* (0001) trigonal Ca3Mg2Cu2Sb4 surface (P-3m1, no. 164), top layer Mg, then Sb: r²SCAN+rVV10 theoretical forbidden gap width at the crystal surface 0.32 eV
* rhombohedral Sn2SbTe (R3m, no. 160): r²SCAN+rVV10 monolayer thickness excluding van der Waals radii 5.50 Å, strain ε of the layer when freed from the bulk -1.6 %, bulk layer spacing d 7.97 Å, closest atomic contact between neighboring layers 3.56 Å